Computed values

When InP (F-43m) with C on 3.7% of the In sites (7.3×10²⁰ cm⁻³) (periodic array of neutral dopants, at the undoped r2SCAN+rVV10 lattice, a competing form, site symmetry -43m) is calculated with r2SCAN (remark: not checked against measurements), the energy relative to the preferred configuration with 3m site symmetry is 0.14 eV, the mean C nearest-neighbour bond length is 2.035 Å and the shift of C away from its nominal lattice site is 0.00 Å. We ran r2SCAN on silicon (space group Fd-3m) substitutionally doped with nitrogen to 7.7×10²⁰ atoms/cm³ (1.56 atomic percent) (periodic array of neutral dopants, at the undoped r2SCAN lattice, a competing form, site symmetry -43m) (remark: not checked against measurements) and found that its energy relative to the preferred configuration with 3m site symmetry is 0.18 eV, its mean N nearest-neighbour bond length is 2.043 Å and its shift of N away from its nominal lattice site is 0.00 Å. We ran r2SCAN on the 4H polytype of SiC (P6₃mc) with phosphorus substituted for 2.78% of its silicon atoms (1.3×10²¹ dopants per cm³) (periodic array of neutral dopants, site beside 4 C (quasi-cubic), at the undoped r2SCAN lattice, a competing form, moved to the site beside 4 C (hexagonal), site symmetry 3m) (remark: not checked against measurements) and found that its energy relative to the preferred configuration with 3m site symmetry is 0.05 eV, its mean P nearest-neighbour bond length is 1.830 Å, its distance from P to its closest neighboring atom is 1.828 Å, its largest first-shell P–neighbor separation is 1.836 Å and its shift of P away from its nominal lattice site is 0.01 Å. We ran r2SCAN on the 4H polytype of SiC (P6₃mc) with tin substituted for 2.08% of its carbon atoms (1.0×10²¹ dopants per cm³) (periodic array of neutral dopants, site beside 4 Si (hexagonal), at the undoped r2SCAN lattice, a competing form, moved to the site beside 4 Si (quasi-cubic), site symmetry 3m) (remark: not checked against measurements) and found that its energy relative to the preferred configuration with 3m site symmetry is 0.05 eV, its mean Sn nearest-neighbour bond length is 2.278 Å, its distance from Sn to its closest neighboring atom is 2.274 Å, its largest first-shell Sn–neighbor separation is 2.279 Å and its shift of Sn away from its nominal lattice site is 0.04 Å. We ran r2SCAN on the 4H polytype of SiC (P6₃mc) with tin substituted for 2.78% of its silicon atoms (1.3×10²¹ dopants per cm³) (periodic array of neutral dopants, site beside 4 C (hexagonal), at the undoped r2SCAN lattice, a competing form, moved to the site beside 4 C (quasi-cubic), site symmetry 3m) (remark: not checked against measurements) and found that its energy relative to the preferred configuration with 3m site symmetry is 0.04 eV, its mean Sn nearest-neighbour bond length is 2.078 Å, its distance from Sn to its closest neighboring atom is 2.076 Å, its largest first-shell Sn–neighbor separation is 2.085 Å and its shift of Sn away from its nominal lattice site is 0.01 Å. When the 4H polytype of SiC (P6₃mc) with arsenic substituted for 6.25% of its carbon atoms (3.0×10²¹ dopants per cm³) (periodic array of neutral dopants, site beside 4 Si (hexagonal), at the undoped r2SCAN lattice, a competing form, moved to the site beside 4 Si (quasi-cubic), site symmetry 3m) is calculated with r2SCAN (remark: not checked against measurements), the energy relative to the preferred configuration with 3m site symmetry is 0.10 eV, the mean As nearest-neighbour bond length is 2.191 Å, the distance from As to its closest neighboring atom is 2.190 Å, the largest first-shell As–neighbor separation is 2.193 Å and the shift of As away from its nominal lattice site is 0.02 Å. We ran r2SCAN on the 4H polytype of SiC (P6₃mc) with indium substituted for 6.25% of its silicon atoms (3.0×10²¹ dopants per cm³) (periodic array of neutral dopants, site beside 4 C (hexagonal), at the undoped r2SCAN lattice, a competing form, moved to the site beside 4 C (quasi-cubic), site symmetry 3m) (remark: not checked against measurements) and found that its energy relative to the preferred configuration with 3m site symmetry is 0.05 eV, its mean In nearest-neighbour bond length is 2.098 Å, its distance from In to its closest neighboring atom is 2.084 Å, its largest first-shell In–neighbor separation is 2.102 Å and its shift of In away from its nominal lattice site is 0.06 Å. When 4H-SiC (P63mc) with B on 6.25% of the C sites (3.0×10²¹ cm⁻³) (periodic array of neutral dopants, site beside 4 Si (quasi-cubic), at the undoped r2SCAN lattice, a competing form, moved to the site beside 4 Si (hexagonal), site symmetry 3m) is calculated with r2SCAN (remark: not checked against measurements), the energy relative to the preferred configuration with 3m site symmetry is 0.04 eV, the mean B nearest-neighbour bond length is 1.936 Å, the distance from B to its closest neighboring atom is 1.922 Å, the largest first-shell B–neighbor separation is 1.941 Å and the shift of B away from its nominal lattice site is 0.03 Å.